Calculated properties

1. Mg and Mo co-doped wurtzite GaN (6.25% and 2.08% of cation sites, respectively), zero external stress, random alloy modelled by one Ga44Mg3MoN48 SQS: r2SCAN+rVV10 (remark: this method missed its lab check) basal-plane high-frequency permittivity ε∞,11, 3 ∥ c 5.57, extraordinary component of the high-frequency dielectric tensor, E ∥ c 5.80
2. wurtzite GaN with Be on 8.33% of the cation sites and Ge on 8.33% of the cation sites, stress-free, one quasi-random Ga40Be4Ge4N48 cell: PBEsol (remark: the same calculation in r2SCAN+rVV10 missed its lab check) basal-plane high-frequency permittivity ε∞,11, 3 ∥ c 5.82, extraordinary component of the high-frequency dielectric tensor, E ∥ c 6.05
3. wurtzite GaN with Mg on 8.33% of the cation sites and Zr on 8.33% of the cation sites, stress-free, one quasi-random Ga40Mg4Zr4N48 cell: r²SCAN (remark: the same calculation in r2SCAN+rVV10 missed its lab check) basal-plane high-frequency permittivity ε∞,11, 3 ∥ c 5.58, extraordinary component of the high-frequency dielectric tensor, E ∥ c 5.76
4. La-substituted wurtzite GaN (16.7% cation-site substitution), (0001) film, -1% biaxial strain, one Ga40La8N48 SQS: r²SCAN (remark: the same calculation in r2SCAN+rVV10 missed its lab check) basal-plane high-frequency permittivity ε∞,11, 3 ∥ c 6.13, extraordinary component of the high-frequency dielectric tensor, E ∥ c 6.29
5. Mg and Ta co-doped wurtzite AlN (16.7% and 8.33% of cation sites, respectively), (0001) film, -2% biaxial strain, one Al36Mg8Ta4N48 SQS: LDA (remark: the same calculation in r2SCAN+rVV10 missed its lab check) basal-plane high-frequency permittivity ε∞,11, 3 ∥ c 4.89, extraordinary component of the high-frequency dielectric tensor, E ∥ c 5.19
6. wurtzite Al0.75Sc0.25N with Gd on 12.5% of the cation sites, stress-free, one quasi-random Al30Sc12Gd6N48 cell: r²SCAN (remark: the same calculation in r2SCAN+rVV10 missed its lab check) basal-plane high-frequency permittivity ε∞,11, 3 ∥ c 5.20, extraordinary component of the high-frequency dielectric tensor, E ∥ c 5.41
7. La-substituted wurtzite GaN (8.33% cation-site substitution), (0001) film, -3% biaxial strain, one Ga44La4N48 SQS: r2SCAN+rVV10 (remark: this method missed its lab check) basal-plane high-frequency permittivity ε∞,11, 3 ∥ c 5.65, extraordinary component of the high-frequency dielectric tensor, E ∥ c 6.04
8. w-AlN:La with La at 16.7% of cation sites, located in every other (0001) cation plane, no applied stress or strain, modeled with an Al40La8N48 cell: r2SCAN+rVV10 (remark: this method missed its lab check) basal-plane high-frequency permittivity ε∞,11, 3 ∥ c 5.26, extraordinary component of the high-frequency dielectric tensor, E ∥ c 5.12